{"compound": "bare NiSi(010), in the setting Pnma, whose b is the shortest axis", "system": "surface Ni atom (bonded to 4 Si, and to 2 Si of the adsorbate; 0.2 Å above the adsorbate-free surface's top heavy atom) beside reacted Si2H6 (split into H4Si2 (on Ni) and 2 × H (on Si)), coverage 0.89 per nm²", "method": "r2SCAN ΔSCF on r2SCAN+rVV10 geometries", "remark": "its lab check passed, but had no case like this; the thin slab distorts; the surface is metastable, as it has a lower form; its calibration, in a metal, may not carry over; other products may be lower", "binding energy Eb of the nickel 2p3/2 level with respect to the Fermi energy after calibration to one experimental line [eV]": 853.64}
{"compound": "bare, unpassivated (110) NiAl", "system": "surface Ni atom (bonded to 6 Al and 4 Ni, and to Si of the adsorbate; 0.1 Å below the adsorbate-free surface's top heavy atom) beside reacted Si2Cl6 (split into Cl5Si2 (on Ni) and Cl (on Al and Ni)), areal coverage of 1.08 per square nanometer", "method": "RPBE ΔSCF on r2SCAN+rVV10 geometries", "remark": "its lab check passed, but had no case like this; other products may be lower", "binding energy Eb of the nickel 2p3/2 level with respect to the Fermi energy after calibration to one experimental line [eV]": 853.47, "ΔEB(Ni 2p3/2) relative to the substrate line [eV]": 0.59}